Simulation summary

Within r2SCAN+SOC + Boltzmann transport with a constant relaxation time, CdI2-type iridium ditelluride (geometry optimized at the r²SCAN level) (remark: the same calculation in r2SCAN missed its lab check on Hall coefficients for a constant mean free path; without dispersion, so weakly bound layers or chains may lie too far apart; the mean Hall coefficient's sign depends on the scattering that is assumed) is found to have a weak-field ordinary Hall coefficient at 295 K with the magnetic field along the a axis of -0.021 ×10⁻¹⁰ m³/C, an ordinary Hall coefficient R_0 in the low-field limit (T = 295 K, H ∥ c, negative for electrons) of 0.419 ×10⁻¹⁰ m³/C and an orientationally averaged weak-field ordinary Hall coefficient at 295 K of 0.126 ×10⁻¹⁰ m³/C.
A Cl atom (bonded to 3 Cu of the surface; one of 2 alike) of reacted GeCl2 (split into Ge (on Cu) and 2 × Cl (on Cu)) on bare (111)-oriented copper surface (surface coverage 1.14 nm⁻²) was studied in r2SCAN ΔSCF on r2SCAN+rVV10 geometries (remark: not checked against measurements; other products may be lower), where its Cl 2p3/2 XPS chemical shift referenced to Cl bonded to Ge in the free GeCl2 molecule after addition of the adsorbate-free surface's work function equals -2.52 eV, its ΔBE_initial(Cl 2p3/2) vs. Cl bonded to Ge in GeCl2(g), with Φ of the adsorbate-free surface added equals 0.35 eV and its final-state component ΔE_final of the Cl 2p3/2 shift from Cl bonded to Ge in GeCl2 gas, after addition of the work function of the surface without adsorbate equals -2.87 eV.